- protonolysis reaction NiCl$_{2}$(g) + CH$_{3}$OH(g) → Ni(CH$_{3}$O)Cl(g) + HCl(g): ωB97X-D3(BJ) ΔS of reaction at 1 bar and 298 K 11.3 J/(mol K), change in zero-point energy on reaction -12.0 kJ/mol
- CoSi$_{2}$ in Fm-3m, unsupported 0.75-nm-thick nanosheet with (110) faces, made, 4 atomic planes, ordered array of 5 Cl adatoms per nm² on the upper surface, at 300 K, current flow in the [001] direction: RPBE on rescaled r2SCAN geometries (remark: not checked against measurements) ballistic conductance per unit width at E − E$_{F}$ = -0.2 eV 4.03 G₀/nm, ballistic conductance per unit width at E − E$_{F}$ = -0.1 eV 3.96 G₀/nm, ballistic conductance per unit width at E − E$_{F}$ = +0.1 eV 3.19 G₀/nm, ballistic conductance per unit width at E − E$_{F}$ = +0.2 eV 3.34 G₀/nm
- the reaction CH3CHC(O)CHCHCHC* + O* → CH3CHC(O)CCHCHC* + OH* on Ir(111): r2SCAN+rVV10//rev-vdW-DF2 (remark: not checked against measurements) ΔE$_{r}$ (each adsorbed species calculated separately) 0.53 eV
- Al$_{2}$Cu in I4/mcm, H atoms dispersed at random in the lattice interstices, N$_{defects}$/N$_{sites}$ = 11.9/100: r2SCAN on PBEsol geometries density of states at the Fermi level 0.24 states/(eV atom)
- a-InGaZnO$_{4}$ (cooling rate 270 K/ps), Zn atom (bonded to 4 O; 2.89 Å from the defect) at interstitial H (charge -1; as a hydroxyl; nearest metals Ga at 2.2 Å, In at 2.6 Å, In at 2.6 Å, Zn at 2.9 Å and In at 3.4 Å): r²SCAN (remark: such values missed their lab check; a learned potential made the glass; it may ionize in a larger cell; metals trap two of the electrons, and in HSE06 such forms are almost never as stable as charge +1) zinc-67 quadrupolar coupling C_Q -12.6 MHz, η$_{Q}$ 0.65
- Ni3Si in Pm-3m, interstitial H, most stable site, H next to 6 Ni: r²SCAN (remark: rough, from a coarse k-mesh) relaxation volume ΔV$_{rel}$ 2.3 Å³
- a 5-atom Ta cluster on Cu(111), unreacted with the surface: RPBE (remark: the same calculation in r2SCAN+rVV10 missed its lab check) energy of the heaped or upright form less the flat-lying form -0.63 eV
- OH- and H-passivated Si(100)-2×1 with one of each per dimer, lined up on opposite sides of the dimer row, reaction O-H* + BCl3 → O-BCl2* + HCl (first ligand exchange), computational cell spanning 1.18 nm^2: transition-state theory on HSE06-D3(BJ)//r2SCAN+rVV10 (remark: r2SCAN+rVV10 missed its lab check on barriers) log10 of the gas-surface reaction rate per available site (s⁻¹) at a reactant partial pressure of 1 Torr and 200 °C 1.6, log10 of the gas-surface reaction rate per available site (s⁻¹) at a reactant partial pressure of 1 Torr and 300 °C 1.5, log10 of the gas-surface reaction rate per available site (s⁻¹) at a reactant partial pressure of 1 Torr and 400 °C 1.4, decadic logarithm of the unimolecular rate constant (s⁻¹) for reaction of the adsorbed complex at 100 °C 0.0, decadic logarithm of the unimolecular rate constant (s⁻¹) for reaction of the adsorbed complex at 200 °C 2.8, decadic logarithm of the unimolecular rate constant (s⁻¹) for reaction of the adsorbed complex at 300 °C 4.6
- amorphous SiO$_{2}$ surface bearing 4.1 OH groups per nm², reaction O-H* + RuO4 → O-RuO3(OH)* at a full inhibitor layer of methanesulfonic acid (bound by MeSO3H + OH* → CH3SO3* + H2O; 3.4 per nm²), 10 Pa gas pressure, 1.45 nm² cell: transition-state theory on rev-vdW-DF2//r2SCAN+rVV10 (remark: not checked against measurements; one patch of a glass that a learned potential made; the slab has a lower form; with estimated vibrations) log k (base 10, k in s⁻¹) for the surface reaction from the adsorbed state at 250 °C -6.7
- β-Si$_{3}$N$_{4}$(0001) terminated with 6.0 NH$_{2}$ and 6.0 NH groups per nm², reaction N-SiH2Cl* + N2H4 → N-SiH2(NHNH2)* + HCl (co-reactant's ligand exchange; following N-H* + SiH2Cl2 → N-SiH2Cl* + HCl; the grafted Si is bonded to one NH of the surface), 1.50 nm² simulation cell: transition-state theory on r2SCAN+rVV10 (remark: this method missed its lab check on barriers; the products lie above the transition state) log k (base 10, s⁻¹) referenced to the adsorbed state, T = 300 °C 6.7, log k (base 10, s⁻¹) referenced to the adsorbed state, T = 400 °C 7.3
- clean Si(001)-2×1, strained by +3.0% in its plane, reaction Sb (adatom) + Si (top layer) → Sb (top layer) + Si (adatom) (incorporation of an adatom), 2.51 nm² cell: r2SCAN+rVV10 (remark: a bare dimer is flat rather than buckled in some state; on this stretched face a flat dimer may be lower) Hirshfeld charge of the Sb atom (as an adatom) 0.09 e, Hirshfeld charge of the Sb atom (in the top layer) 0.08 e
- asymmetric 22.6° grain boundary (13 -11 3)/(7 13 -9) (Σ13) in bcc Mo: r²SCAN largest interstitial void radius (void center to nearest nucleus) 2.13 Å
- O(ads) on Ru(10-15): rev-vdW-DF2 (remark: this method missed its lab check) formation energy relative to H$_{2}$O(g) and H$_{2}$(g) -0.78 eV
- a-Ga-Zn-O (cation ratio Ga:Zn = 1:5), O atom (bonded to 1 Ga and 3 Zn at 1.86 to 2.22 Å), non-defective cell, melt-quench realization 2: HSE06 on r2SCAN geometries (remark: such values missed their lab check; a learned potential made the glass) oxygen-17 quadrupolar coupling C_Q 3.60 MHz
- gaseous RuHF2⁻, triplet, anion of: difluorohydridoruthenium: r2SCAN-D4//ωB97X-D3(BJ) (remark: the singlet is spin-contaminated, so the true gap is probably about twice this) E$_{el}$(S = 0) − E$_{el}$(S = 1) 0.40 eV
- gas-phase ion-pair formation e⁻ + HfCl2(OEt) → HfCl(OEt)⁺ + Cl⁻ + e⁻: PBE0-D3(BJ)//ωB97X-D3(BJ) (remark: not checked against measurements) minimum energy thermochemically required for the reaction at 0 K 8.30 eV